DFT results

r2SCAN+rVV10 predicts that La-doped polar orthorhombic Hf$_{0.5}$Zr$_{0.5}$O$_{2}$ (Pca2₁) with La on 12.5% of cation sites and charge-compensating vacancies on 3.12% of O sites (no applied stress, one SQS realization with cell contents Hf$_{14}$Zr$_{14}$La$_{4}$O$_{62}$) has a Bader charge of La (average) of 2.15 e, a Bader charge of Hf (average) of 2.73 e, a Bader charge of Zr (average) of 2.67 e and a Bader charge of O (average) of -1.36 e.
r2SCAN+rVV10 predicts that La-doped m-HfO$_{2}$ (P21/c), 18.8 cat% La, with 4.69% compensating O vacancies (no applied stress, one SQS realization with cell contents Hf$_{26}$La$_{6}$O$_{61}$) has a Bader charge of La (average) of 2.14 e, a Bader charge of Hf (average) of 2.70 e and a Bader charge of O (average) of -1.36 e.
r2SCAN+rVV10 predicts that polar orthorhombic ZrO$_{2}$ (No. 29) with La on 6.25% of cation sites, filling adjacent cation planes perpendicular to the b axis one after another, and compensating vacancies on 1.56% of O sites (variable-cell relaxation to zero stress, Zr$_{30}$La$_{2}$O$_{63}$ supercell) has a Bader charge of La (average) of 2.14 e, a Bader charge of Zr (average) of 2.68 e and a Bader charge of O (average) of -1.35 e.
r2SCAN+rVV10 gives ZrO$_{2}$:La,Ti (P21/c monoclinic), La on 6.25% and Ti on 3.12% of cation sites, compensating vacancies on 1.56% of O sites (no applied stress, one SQS realization with cell contents Zr$_{29}$La$_{2}$TiO$_{63}$) a Bader charge of La (average) of 2.15 e, a Bader charge of Zr (average) of 2.68 e, a Bader charge of Ti (average) of 2.31 e and a Bader charge of O (average) of -1.34 e.